Computed values

## tin sesquiselenide (Sn₂Se₃) (#164), ultrathin sheet, 1 monolayer
rev-vdW-DF2 results
density of states within about 0.2 eV of the Fermi energy: 0.388 states/eV per atom

## PdAl₂ (#225), W_Pd center, sublattice concentration 1/16
TM results
remark: doubtful: it includes the strain energy of another functional's geometry
substitution energy: 3.86 eV

## ZrW2MoSe5S3 (Pm)
GFN1-xTB (tight binding) results
remark: doubtful: it relaxed to a cell whose proportions differ from the given one's by over 8%
density of states within about 0.4 eV of the Fermi energy: 0.344 states/eV per atom
alloy formation enthalpy from the Pmm2 parent compounds ZrW₂MoS₈ and ZrW₂MoSe₈: 5.358 meV/atom

## H₂MnOCl₂ (#62), P_O center, doped with 12.5% phosphorus
r2SCAN results
remark: doubtful: the result may have an error that comes from the set-up or the analysis
largest local magnetic moment (spin contribution): 4.372 μ_B

## AuO (#14), (110) facet, 10.9 Å thick
SevenNet-l3i5 (machine-learned potential) results
surface energy per unit area: 0.64 J m⁻²

## Nb₅In₂ (#12), (001) facet, 14.7 Å thick
HISS results
calculated band-gap energy: 0.00 eV

## hafnium(IV) oxide (HfO₂) (#137), Co_Hf center, doped with 25% cobalt
HSE06 results
calculated widest DOS gap near the Fermi level E_F: 2.279 eV
calculated energy gap between occupied and unoccupied states: 2.120 eV
total magnetization of the cell: 5 μ_B
largest local magnetic moment (spin contribution): 3.288 μ_B
expt.: undoped HfO2 (phase not stated): band gap 5.8 eV (approximate)

## Mg₆In₂N (#225), (111) facet, 10.2 Å thick
r2SCAN results
surface energy per unit area: 0.64 J m⁻²